First-principles data

formula & method & remark & p-type Schottky barrier [eV] \\
\hline
interface between Hf3Pt and a-HfO2 & r2SCAN with HSE06 band edges & a learned potential made the glass; doubtful & 4.471 \\